Calculated properties

C (Fd3̄m), point defect Re_C, charge +1, spin 1, about Td symmetry, nucleus: C with 4 C at 1.54 to 1.56 Å, 2.97 Å from the atom with the most spin, mean of 12 alike; r2SCAN on HSE06 geometries (remark: in a test radical the isotropic part was over 25% off the all-electron value); carbon-13 contact hyperfine coupling -0.93 MHz; anisotropic ¹³C HFC A_aniso (A∥ = A_iso + 2A_aniso) 0.66 MHz